First-principles data

Calculations on the initial uptake of pentakis(dimethylamido)tantalum after the inhibitor acetic acid (100 Pa; a layer with a one-molecule gap in each cell wherever it stays, which leaves SiOCH with none) on bare Cu(111) surface versus a methylated amorphous SiO2 surface used to model SiOCH, with 2.8 Si-CH3 and 1.4 OH per nm² (precursor pressure of 10 Pa) with transition-state theory on optB88-vdW//r2SCAN+rVV10 (no better than guessing on published processes) (remark: r2SCAN+rVV10 missed its lab check on sticking probabilities; first steps on ideal surfaces, not a film's selectivity; one patch of a glass that a learned potential made; the limits are for a further step that takes 1 s or no time; the slab may have a lower form; this approach missed its lab check on selectivity; uptake on Cu(111) is rough) yield a lower limit of log10 r_uptake(Cu(111)) − log10 r_uptake(SiOCH) at 150 °C of -15.3, a lower limit of log10 r_uptake(Cu(111)) − log10 r_uptake(SiOCH) at 250 °C of -13.5, a lower limit of log10 r_uptake(Cu(111)) − log10 r_uptake(SiOCH) at 350 °C of -12.2, an upper limit of log10(R_Cu(111)/R_SiOCH) for uptake at 150 °C of -11.6, an upper limit of log10(R_Cu(111)/R_SiOCH) for uptake at 250 °C of -10.4 and an upper limit of log10(R_Cu(111)/R_SiOCH) for uptake at 350 °C of -9.6.